Calculated properties

Q: What does r²SCAN with HSE06 band edges give for N replacing O (N_O) in tilasite (AsCaFMgO4) (site 8f at 0.11 0.22 0.62, in the growth that favours it most)?
A: The formation energy with the Fermi level at midgap is 3.34 eV.